Ti diffusion along the Σ3 (110) twist grain boundary in bcc Mo was studied in r²SCAN (remark: this method missed its lab check), where its energy penalty for substitutional occupancy by Ti relative to its most stable state there equals 0.00 eV and its energy difference between the substitutional Ti–vacancy pair on Mo sites and the most stable state of Ti there equals 2.68 eV.